According to r²SCAN, an O atom (neighbours Ga at 1.85 Å (which has 3 O), Ga at 1.88 Å (5 O), Zn at 2.11 Å (4 O), Zn at 2.14 Å (5 O); 3.43 Å from the defect) at an O vacancy (charge +1; the missing O was bonded to 1 In, 1 Ga and 1 Zn; nearest metals Ga at 1.9 Å, Zn at 2.1 Å, Zn at 2.6 Å, In at 3.0 Å and Ga at 3.7 Å) in amorphous In-Ga-Zn oxide (In:Ga:Zn = 2:1:2) (remark: a learned potential made the glass; this form is never the stable one in HSE06) has a net s spin on the atom (in its PAW sphere) of 0.004 electrons and a net p spin on the atom (in its PAW sphere) of 0.054 electrons.
At the HSE06 on r2SCAN geometries level, an In atom (neighbours O at 2.12, 2.18, 2.19, 2.23, 2.25 and 2.30 Å; nearest metal Zn at 3.10 Å; 4.81 Å from the defect) at an O vacancy (charge +1; the missing O was bonded to 1 In and 3 Zn; nearest metals In at 2.1 Å, Zn at 2.2 Å, Zn at 2.5 Å, Zn at 2.7 Å and Zn at 3.3 Å) in amorphous In-Ga-Zn oxide (In:Ga:Zn = 3:1:1) (remark: a learned potential made the glass; it may ionize in a larger cell; this form is never the stable one in HSE06) shows a net s spin on the atom (in its PAW sphere) of 0.006 electrons, a net p spin on the atom (in its PAW sphere) of 0.001 electrons and a net d spin on the atom (in its PAW sphere) of 0.000 electrons.
According to HSE06 on r2SCAN geometries, an O atom (neighbours Ga at 1.80 Å (which has 4 O), Zn at 1.93 Å (4 O), In at 2.15 Å (4 O); 3.04 Å from the defect) at an O vacancy (charge +1; the missing O was bonded to 2 In, 1 Ga and 1 Zn; nearest metals In at 2.0 Å, Zn at 2.2 Å, Ga at 2.3 Å, In at 2.8 Å and Zn at 3.2 Å) in amorphous-phase InGaZnO₄ (remark: a learned potential made the glass; it may ionize in a larger cell; this form is never the stable one in HSE06) has a net s spin on the atom (in its PAW sphere) of 0.009 electrons and a net p spin on the atom (in its PAW sphere) of 0.051 electrons.
According to r²SCAN, a Ga atom (neighbours O at 1.83, 1.84, 1.85 and 1.87 Å; nearest metal Ga at 3.04 Å; 4.5 Å from the defect) at an O vacancy (charge +1; the missing O was bonded to 2 In and 1 Ga; nearest metals In at 1.6 Å, In at 2.3 Å, Ga at 2.8 Å, Zn at 3.3 Å and Ga at 3.4 Å) in In-Ga-Zn oxide (amorphous, 1:3:2 metal atomic ratio) (remark: a learned potential made the glass; this form is never the stable one in HSE06) has a net s spin on the atom (in its PAW sphere) of 0.003 electrons, a net p spin on the atom (in its PAW sphere) of 0.003 electrons and a net d spin on the atom (in its PAW sphere) of 0.001 electrons.
At the r²SCAN level, an O atom (neighbours Ga at 1.80 Å (which has 3 O), Zn at 1.94 Å (4 O), Zn at 1.96 Å (4 O); 3.21 Å from the defect) at an O vacancy (charge +1; the missing O was bonded to 1 In, 1 Ga and 2 Zn; nearest metals Zn at 1.8 Å, Ga at 1.9 Å, In at 2.2 Å, Zn at 2.4 Å and In at 3.4 Å) in In-Ga-Zn oxide (amorphous, 1:1:2 metal atomic ratio) (remark: a learned potential made the glass; it may ionize in a larger cell; this form is never the stable one in HSE06) shows a net s spin on the atom (in its PAW sphere) of 0.003 electrons and a net p spin on the atom (in its PAW sphere) of 0.066 electrons.
At the LAK on r2SCAN geometries level, an O atom (neighbours Zn at 1.92 Å (which has 5 O), In at 2.09 Å (6 O), In at 2.14 Å (5 O), Zn at 2.14 Å (5 O); 2.5 Å from the defect) at interstitial H (charge 0; as H on metal; nearest metals Zn at 1.7 Å, In at 2.2 Å, Zn at 2.3 Å, Zn at 2.7 Å and In at 3.2 Å) in amorphous In-Zn oxide (In:Zn = 1:2) (remark: a learned potential made the glass; the structure isn't a minimum in HSE06; this form is never the stable one in HSE06) shows a net s spin on the atom (in its PAW sphere) of 0.002 electrons and a net p spin on the atom (in its PAW sphere) of 0.080 electrons.
According to LAK on r2SCAN geometries, an O atom (neighbours Ga at 1.87 Å (which has 3 O), Zn at 1.94 Å (5 O), Zn at 2.02 Å (4 O), Zn at 2.32 Å (4 O); 2.11 Å from the defect) at an O vacancy holding one H (charge 0; as H on metal; the missing O was bonded to 1 Ga and 2 Zn; nearest metals Zn at 1.4 Å, Zn at 2.0 Å, Ga at 2.6 Å, Ga at 3.2 Å and Zn at 3.5 Å) in amorphous Ga-Zn mixed oxide with a molar Ga-to-Zn ratio of 1:2 (remark: a learned potential made the glass; this form is never the stable one in HSE06) has a net s spin on the atom (in its PAW sphere) of 0.003 electrons and a net p spin on the atom (in its PAW sphere) of 0.066 electrons.
According to LAK on r2SCAN geometries, a Zn atom (neighbours O at 1.86, 1.88 and 1.92 Å; nearest metal Ga at 2.72 Å; 2.29 Å from the defect) at an O vacancy (charge +1; the missing O was bonded to 1 Ga and 3 Zn; nearest metals Ga at 1.8 Å, Zn at 2.3 Å, Zn at 2.3 Å, Zn at 2.4 Å and Zn at 3.5 Å) in amorphous Ga-Zn mixed oxide with a molar Ga-to-Zn ratio of 1:5 (remark: a learned potential made the glass; this form is never the stable one in HSE06) has a net s spin on the atom (in its PAW sphere) of -0.002 electrons, a net p spin on the atom (in its PAW sphere) of 0.005 electrons and a net d spin on the atom (in its PAW sphere) of 0.012 electrons.
According to HSE06 on r2SCAN geometries, a Ga atom (neighbours O at 1.82, 1.89 and 1.92 Å; nearest metal Ga at 3.02 Å; 1.72 Å from the defect) with the most spin in its sphere at an O vacancy (charge +1; the missing O was bonded to 3 Ga; nearest metals Ga at 1.7 Å, Ga at 2.0 Å, Ga at 2.3 Å, Ga at 3.1 Å and Ga at 3.2 Å) in amorphous Ga2O3 (remark: a learned potential made the glass; this form is never the stable one in HSE06) has a net s spin on the atom (in its PAW sphere) of 0.165 electrons, a net p spin on the atom (in its PAW sphere) of 0.127 electrons and a net d spin on the atom (in its PAW sphere) of 0.003 electrons.
At the r²SCAN level, a Ga atom (neighbours O at 1.85, 1.86, 1.91 and 1.96 Å; nearest metal Ga at 2.78 Å; 1.59 Å from the defect) at an O vacancy (charge +1; the missing O was bonded to 2 Ga and 1 Zn; nearest metals Ga at 1.6 Å, Ga at 1.7 Å, Zn at 2.2 Å, Ga at 2.9 Å and Ga at 3.2 Å) in amorphous Ga-Zn mixed oxide with a molar Ga-to-Zn ratio of 5:1 (remark: a learned potential made the glass; this form is never the stable one in HSE06) shows a net s spin on the atom (in its PAW sphere) of 0.044 electrons, a net p spin on the atom (in its PAW sphere) of 0.045 electrons and a net d spin on the atom (in its PAW sphere) of 0.013 electrons.
According to LAK on r2SCAN geometries, an In atom (neighbours O at 2.10, 2.15, 2.19, 2.23, 2.25 and 2.27 Å; nearest metal Ga at 2.99 Å; 4.2 Å from the defect) at an O vacancy (charge +1; the missing O was bonded to 4 In; nearest metals In at 2.1 Å, In at 2.1 Å, In at 2.4 Å, In at 2.4 Å and Ga at 3.8 Å) in amorphous In-Ga mixed oxide with a molar In-to-Ga ratio of 2:1 (remark: a learned potential made the glass; it may ionize in a larger cell) has a net s spin on the atom (in its PAW sphere) of 0.003 electrons, a net p spin on the atom (in its PAW sphere) of 0.002 electrons and a net d spin on the atom (in its PAW sphere) of 0.001 electrons.
According to r²SCAN, a Zn atom (neighbours O at 1.92, 1.96 and 1.96 Å; nearest metal Zn at 3.02 Å; 1.78 Å from the defect) at an O vacancy (charge +1; the missing O was bonded to 1 Ga and 3 Zn; nearest metals Zn at 1.8 Å, Ga at 1.8 Å, Zn at 2.4 Å, Zn at 2.7 Å and Zn at 3.3 Å) in In-Ga-Zn oxide (amorphous, 1:3:6 metal atomic ratio) (remark: a learned potential made the glass; this form is never the stable one in HSE06) has a net s spin on the atom (in its PAW sphere) of 0.019 electrons, a net p spin on the atom (in its PAW sphere) of 0.028 electrons and a net d spin on the atom (in its PAW sphere) of 0.013 electrons.
At the HSE06 on r2SCAN geometries level, an In atom (neighbours O at 2.12, 2.15, 2.18 and 2.22 Å; nearest metal Zn at 3.06 Å; 1.7 Å from the defect) with the most spin in its sphere at an O vacancy (charge +1; the missing O was bonded to 2 In and 2 Zn; nearest metals In at 1.7 Å, Zn at 2.0 Å, Zn at 2.3 Å, Ga at 3.0 Å and In at 3.1 Å) in In-Ga-Zn oxide (amorphous, 1:1:4 metal atomic ratio) (remark: a learned potential made the glass; this form is never the stable one in HSE06) shows a net s spin on the atom (in its PAW sphere) of 0.093 electrons, a net p spin on the atom (in its PAW sphere) of 0.070 electrons and a net d spin on the atom (in its PAW sphere) of 0.010 electrons.
At the HSE06 on r2SCAN geometries level, an In atom (neighbours O at 2.12, 2.12, 2.16, 2.17 and 2.19 Å; nearest metal Zn at 2.99 Å; 4.8 Å from the defect) at an O vacancy (charge +1; the missing O was bonded to 3 In and 1 Zn; nearest metals Zn at 1.8 Å, In at 2.1 Å, In at 2.1 Å, In at 2.9 Å and In at 3.1 Å) in amorphous In-Zn oxide (In:Zn = 1:1) (remark: a learned potential made the glass; it may ionize in a larger cell; this form is never the stable one in HSE06) shows a net s spin on the atom (in its PAW sphere) of 0.002 electrons, a net p spin on the atom (in its PAW sphere) of 0.001 electrons and a net d spin on the atom (in its PAW sphere) of 0.000 electrons.
According to r²SCAN, an In atom (neighbours O at 2.06, 2.13, 2.18, 2.18 and 2.19 Å; nearest metal Zn at 2.94 Å; 4.95 Å from the defect) at an O vacancy (charge +1; the missing O was bonded to 1 In and 3 Zn; nearest metals Zn at 1.3 Å, Zn at 1.7 Å, Zn at 2.3 Å, In at 2.6 Å and Zn at 3.3 Å) in amorphous In-Zn mixed oxide with a molar In-to-Zn ratio of 1:5 (remark: a learned potential made the glass; it may ionize in a larger cell; this form is never the stable one in HSE06) has a net s spin on the atom (in its PAW sphere) of 0.003 electrons, a net p spin on the atom (in its PAW sphere) of 0.002 electrons and a net d spin on the atom (in its PAW sphere) of 0.001 electrons.
According to r²SCAN, an In atom (neighbours O at 2.13, 2.19, 2.28, 2.43 and 2.61 Å; nearest metal Ga at 2.98 Å; 2.55 Å from the defect) with the most spin in its sphere at an O vacancy holding one H (charge 0; as H on metal; the missing O was bonded to 3 In and 1 Ga; nearest metals Ga at 2.2 Å, In at 2.4 Å, In at 2.5 Å, In at 2.6 Å and Zn at 3.1 Å) in In-Ga-Zn oxide (amorphous, 1:2:1 metal atomic ratio) (remark: a learned potential made the glass; it may ionize in a larger cell; this form is never the stable one in HSE06) has a net s spin on the atom (in its PAW sphere) of 0.216 electrons, a net p spin on the atom (in its PAW sphere) of 0.051 electrons and a net d spin on the atom (in its PAW sphere) of -0.003 electrons.
At the LAK on r2SCAN geometries level, an O atom (neighbours Zn at 1.96 Å (which has 4 O), In at 2.04 Å (5 O), In at 2.10 Å (6 O); 2.44 Å from the defect) at interstitial H (charge 0; as H on metal; nearest metals Zn at 1.7 Å, In at 2.6 Å, In at 2.7 Å, Zn at 3.0 Å and Ga at 3.0 Å) in amorphous In-Ga-Zn oxide (In:Ga:Zn = 3:1:2) (remark: a learned potential made the glass; the structure isn't a minimum in HSE06; this form is never the stable one in HSE06) shows a net s spin on the atom (in its PAW sphere) of 0.007 electrons and a net p spin on the atom (in its PAW sphere) of 0.084 electrons.
According to r²SCAN, an In atom (neighbours O at 2.14, 2.14, 2.16, 2.22 and 2.25 Å; nearest metal In at 3.16 Å; 7.15 Å from the defect) at an O vacancy holding one H (charge 0; as H on metal; the missing O was bonded to 3 In and 1 Zn; nearest metals Zn at 1.6 Å, In at 2.1 Å, In at 2.2 Å, In at 3.6 Å and In at 3.6 Å) in In-Ga-Zn oxide (amorphous, 4:1:1 metal atomic ratio) (remark: a learned potential made the glass; this form is never the stable one in HSE06) has a net s spin on the atom (in its PAW sphere) of 0.002 electrons, a net p spin on the atom (in its PAW sphere) of 0.001 electrons and a net d spin on the atom (in its PAW sphere) of 0.000 electrons.
According to r²SCAN, an In atom (neighbours O at 2.08, 2.08, 2.10, 2.10 and 2.19 Å; nearest metal Ga at 2.93 Å; 4.74 Å from the defect) at an O vacancy (charge +1; the missing O was bonded to 1 In and 2 Ga; nearest metals Ga at 1.7 Å, In at 1.9 Å, Ga at 2.6 Å, Ga at 3.3 Å and In at 3.4 Å) in amorphous In-Ga oxide (In:Ga = 1:1) (remark: a learned potential made the glass; this form is never the stable one in HSE06) has a net s spin on the atom (in its PAW sphere) of 0.002 electrons, a net p spin on the atom (in its PAW sphere) of 0.002 electrons and a net d spin on the atom (in its PAW sphere) of 0.001 electrons.
According to r²SCAN, an O atom (neighbours Ga at 1.90 Å (which has 3 O), Zn at 1.99 Å (4 O), Zn at 2.04 Å (4 O), Zn at 2.13 Å (4 O); 3.44 Å from the defect) at an O vacancy (charge +1; the missing O was bonded to 1 Ga and 3 Zn; nearest metals Ga at 1.9 Å, Zn at 2.5 Å, Zn at 2.6 Å, Zn at 2.7 Å and Ga at 3.6 Å) in amorphous Ga-Zn mixed oxide with a molar Ga-to-Zn ratio of 1:1 (remark: a learned potential made the glass; this form is never the stable one in HSE06) has a net s spin on the atom (in its PAW sphere) of 0.008 electrons and a net p spin on the atom (in its PAW sphere) of 0.063 electrons.
According to LAK on r2SCAN geometries, an O atom (neighbours Ga at 1.87 Å (which has 5 O), Ga at 1.93 Å (4 O), In at 2.15 Å (6 O); 2.85 Å from the defect) at an O vacancy (charge +1; the missing O was bonded to 1 In, 2 Ga and 1 Zn; nearest metals Ga at 1.8 Å, In at 2.3 Å, Zn at 2.7 Å, Ga at 2.8 Å and Zn at 3.2 Å) in In-Ga-Zn oxide (amorphous, 1:4:1 metal atomic ratio) (remark: a learned potential made the glass; this form is never the stable one in HSE06) has a net s spin on the atom (in its PAW sphere) of 0.008 electrons and a net p spin on the atom (in its PAW sphere) of 0.045 electrons.
According to HSE06 on r2SCAN geometries, an In atom (neighbours O at 2.11, 2.14 and 2.37 Å; nearest metal In at 3.15 Å; 2.69 Å from the defect) with the most spin in its sphere at an O vacancy holding one H (charge 0; as H on metal; the missing O was bonded to 2 In and 1 Ga; nearest metals Ga at 1.6 Å, In at 2.2 Å, In at 2.7 Å, Ga at 3.1 Å and Ga at 3.4 Å) in amorphous In-Ga mixed oxide with a molar In-to-Ga ratio of 1:2 (remark: a learned potential made the glass; this form is never the stable one in HSE06) has a net s spin on the atom (in its PAW sphere) of 0.309 electrons, a net p spin on the atom (in its PAW sphere) of 0.048 electrons and a net d spin on the atom (in its PAW sphere) of -0.001 electrons.
At the HSE06 on r2SCAN geometries level, an H atom (no metal; nearest O at 2.12 and 2.59 Å) with the most spin in its sphere at interstitial H (charge 0; as unbonded H; nearest metals Ga at 2.2 Å, Ga at 2.9 Å, Ga at 3.0 Å, Ga at 3.1 Å and Ga at 3.1 Å) in amorphous In-Ga oxide (In:Ga = 1:5) (remark: a learned potential made the glass; this form is never the stable one in HSE06) shows a net s spin on the atom (in its PAW sphere) of 0.335 electrons.
According to HSE06 on r2SCAN geometries, an In atom (neighbours O at 2.11, 2.12, 2.15, 2.21, 2.25 and 2.39 Å; nearest metal Zn at 2.93 Å; 5.15 Å from the defect) at an O vacancy (charge +1; the missing O was bonded to 1 In, 1 Ga and 2 Zn; nearest metals Ga at 1.8 Å, Zn at 2.2 Å, Zn at 2.3 Å, In at 2.5 Å and Zn at 3.5 Å) in amorphous In-Ga-Zn oxide (In:Ga:Zn = 2:1:3) (remark: a learned potential made the glass; this form is never the stable one in HSE06) has a net s spin on the atom (in its PAW sphere) of 0.001 electrons, a net p spin on the atom (in its PAW sphere) of 0.001 electrons and a net d spin on the atom (in its PAW sphere) of 0.001 electrons.